Within r2SCAN+U, Y2VO5 [#19] is found to have a computed minimum vertical gap between the valence and conduction bands of 1.32 eV. MnPt2Ga2 [#59] was studied in r²SCAN, where its μ_0M_s equals 0.61 T and its spin polarization at E_F equals 11 %. Within r²SCAN, Sr3Ga2Al4 [#12] is found to have an enthalpy of formation of -0.35 eV/atom. HfZrSb [#62] was studied in r²SCAN, where its L* (CIELAB colour) equals 75, its color coordinate a* equals 1, its color parameter b* equals 2 and its colour coordinate C* (CIELAB) equals 2. TiVCo2 [#123] was studied in r²SCAN, where its Ti 3d contribution to N(E_F) in states per eV per Ti atom equals 0.54, its V 3d contribution to N(E_F) in states per eV per V atom equals 1.48 and its Co 3d contribution to N(E_F) in states per eV per Co atom equals 0.30. Within r²SCAN, Sc2MnIn [#123] is found to have a Sc 3d contribution to N(E_F) in states per eV per Sc atom of 0.86, a Mn 3d contribution to N(E_F) in states per eV per Mn atom of 0.87, an In 5s contribution to N(E_F) in states per eV per In atom of 0.022 and an In 5p contribution to N(E_F) in states per eV per In atom of 0.31. Ca2Pd2Al [Immm] was studied in r²SCAN, where its shear modulus equals 30.1 GPa, its Young's modulus (Y) equals 78.4 GPa, its Poisson ratio equals 0.30, its density equals 4.89 g/cm3, its modulus of hydrostatic compression equals 64.6 GPa and its universal elastic anisotropy index equals 0.43. CsRb(BF4)2 [#166] was studied in r²SCAN, where its in-plane electron effective mass m*_ab equals 0.59 m0 and its electron effective mass along c equals 0.55 m0.